Calculated properties

compound & symmetry & case & method & remark & result \\
\hline
β-Si3N4(0001) with 6.0 NH2 and 6.0 NH per nm² & - & band of the N-H stretch of hydrogen-bonded NH2 bonded to Si (the higher in wavenumber of 2 such; one mode per cell) at the reacting site after the step N-Hf(NH2)(NMe2)2* + NH3 → N-Hf(NH2)2(NMe2)* + HNMe2 (earlier: Hf(NMe2)4 binds at N-H and loses NMe2 as HNMe2, then NH3 replaces the grafted group's NMe2 with NH2, releasing HNMe2), 1.5 nm² cell & PBEsol & not checked against measurements; another conformer than in r2SCAN+rVV10; the product may have lower forms; rough, from few k-points & infrared intensity (per cell, summed over both in-plane directions) 360 km/mol \\
SiMe3(NHSiMe3) adsorbed on a free monolayer of WS2 & - & coverage 0.72 per nm², intact & HSE06-D3//r2SCAN+rVV10 & not checked against measurements & adsorption energy (negative if bound) -0.89 eV \\
cubic Mo$_3$Si & Pm-3n, #223 & point defect C$_\text{i}$, most stable site, C next to 1 Si and 1 Mo & r²SCAN & - & Bader charge of C -1.88 e; Bader volume of C 10.3 Å³ \\
reaction Mo(CH2CHCH2)Cp(CO)2* → MoCp(CO)2* + CH2CHCH2* on Mo(321) precovered with 1.8 CH2CHCH2 per nm² & - & 1.67 nm² cell & harmonic transition-state theory on r2SCAN+rVV10//rev-vdW-DF2 & the same calculation in rev-vdW-DF2 missed its lab check on clean surfaces' barriers; the layer rearranges into a higher form than its reference, and a lower one may exist; an adsorbate's ring lies on the surface, and has nearly left its metal; the barrier may be far too high, as the path may not begin at the reactant's lowest pose; the search may have missed a lower arrangement of the layer; the saddle is mainly another motion than the bond's breaking; may be too fast, as any rise to the separated fragments isn't counted & log10 of the forward rate constant in s⁻¹ (200 °C) 0.5; log10 of the forward rate constant in s⁻¹ (300 °C) 2.8; log10 of the forward rate constant in s⁻¹ (400 °C) 4.4 \\
hydroxylated α-Al$_2$O$_3$(0001) with a bridging OH density of 15.3 nm⁻² & - & band of the Al-O stretch of O bonded to two Al and Ru (mixed with the Ru-O stretch of O bonded to two Al and Ru; one mode per cell) at the reacting site after the step O-H* + RuCp2 → O-Ru(C5H5)* + CpH, 1.4 nm² cell & rev-vdW-DF2 & not checked against measurements; the product may have lower forms & infrared intensity (per cell, field normal to the surface) 43 km/mol \\
3C-GaP & - & Zn$_\text{Ga}$–v$_\text{P}$ pair, charge +2, atom: Zn with 3 P at 2.29 Å, part of the defect & r²SCAN & - & Bader charge of Zn (ground state) 0.60 e \\
gaseous CoH(cod) & - & name: (1,5-cyclooctadiene)hydridocobalt & ωB97X-D3(BJ) & a ground state's spin is unsure & Hirshfeld charge on the Co atom 0.07 e; Hirshfeld charge on the lone H on the central Co -0.23 e; Hirshfeld charge on the 1,5-cyclooctadiene ligand 0.17 e; Hirshfeld spin population on the Co atom 2.06; Hirshfeld spin population on the lone H on the central Co 0.00; Hirshfeld spin population on the 1,5-cyclooctadiene ligand -0.06 \\
3C-SiC & - & point defect W$_\text{Si}$, 3C polytype, charge +1, spin 1/2, about D2d symmetry, nucleus: C with 3 Si at 1.89 to 1.91 Å and 1 W at 1.99 Å, 1.99 Å from the atom with the most spin, mean of 4 alike & HSE06 & - & principal ¹³C hyperfine value (smallest in size) -11.8 MHz; principal ¹³C hyperfine value (middle in size) -15.2 MHz; principal ¹³C hyperfine value (largest in size) -17.7 MHz; core-polarization part of the isotropic ¹³C hyperfine coupling 1.34 MHz \\
non-crystalline Zn$_2$SiO$_4$ & - & reaction Zn-O + H2 → Zn-H + H-O of one molecule with one Zn-O bond, at the bond with the lowest transition state found & r2SCAN on r2SCAN+rVV10 geometries & barely checked against measurements; a learned potential made the glass; probably about 0.2 eV too low, to judge by coupled cluster on molecules; the search is unsure in glasses with a metal; reducing the cations instead may be far more favourable; the attacked bond doesn't fully break; a higher saddle may lie on the way & activation barrier (from the molecule's lowest state beside the bond) 0.28 eV \\
amorphous In-Ga oxide (In:Ga = 1:2) & - & O atom (bonded to 1 In and 2 Ga; 2.48 Å from the defect) at an O vacancy holding one H (charge +1; as H on metal; the missing O was bonded to 1 In and 3 Ga; nearest metals Ga at 1.9 Å, Ga at 1.9 Å, Ga at 2.2 Å, In at 2.3 Å and Ga at 3.4 Å) & HSE06 on r2SCAN geometries & such values missed their lab check; a learned potential made the glass & quadrupole coupling C_Q of ¹⁷O 5.62 MHz \\
the gas-phase reaction Hf(MeCp)2(CH3)2 + Si(OH)(NH2)3 → Hf(OSi(NH2)3)(MeCp)(CH3)2 + MeCpH & - & second reactant: a molecular model of a silanol on nitride; surface modeled: silicon nitride; MeCpH: 1-methylcyclopentadiene & r2SCAN-D4//ωB97X-D3(BJ) & not checked against measurements; the new group bends back onto the metal, which a surface may not allow & reaction enthalpy at 298 K -16.0 kJ/mol \\
cubic PtAl$_2$ & Fm-3m, #225 & fluorite-type structure, in compression along [111], other stresses relaxed & r²SCAN & - & stiffness of the softest long-wavelength acoustic wave (at 4% compressive strain) 23.7 GPa; stiffness of the softest long-wavelength acoustic wave (at 6% compressive strain) 7.4 GPa \\
missing nitrogen atom with 2 added hydrogen atoms near the Si(001)/Si$_3$N$_4$ interface & - & 2.1 Å into the amorphous Si3N4 from interface 1 & HSE06 & one site in one model; the defect moves or rebonds away from this site; includes a wider rearrangement of the stack; not checked against measurements & binding energy (positive if bound) relative to 2 free H atoms (Fermi level at mid-gap of Si) 5.39 eV; binding energy (positive if bound) relative to 2 free H atoms (Fermi level at the CBM of Si) 6.52 eV \\
cubic InP & F-43m, #216 & point defect Pt$_\text{In}$, charge +1, spin 1, about Cs symmetry, nucleus: P with 1 Pt at 2.35 Å and 3 In at 2.59 to 2.63 Å, 2.35 Å from the atom with the most spin, mean of 2 alike & PBEsol on HSE06 geometries & the ground state is unsure; the isotropic part lacks core polarization; in a test radical the isotropic part was over 25% off the all-electron value & isotropic ³¹P hyperfine coupling a 72.3 MHz; axial ³¹P hyperfine coupling b (A∥ = a + 2b) 19.7 MHz \\
W_1 on Rh(110) & - & - & PBEsol & - & distance to the nearest Rh atom (at the easiest hop's saddle) 2.34 Å; height above the clean surface's outermost atom (at the easiest hop's saddle) 0.89 Å; Bader charge (at the easiest hop's saddle) 0.78 e; magnitude of its Hirshfeld spin moment (at the easiest hop's saddle) 0.00 μB \\
a-In-Zn-O (cation ratio In:Zn = 1:5) & - & Zn atom (bonded to 4 O at 1.95 to 2.01 Å), defect-free, quenched sample 3 & r²SCAN & such values missed their lab check; a learned potential made the glass & quadrupole coupling C_Q of ⁶⁷Zn 19.8 MHz; field-gradient asymmetry η 0.21 \\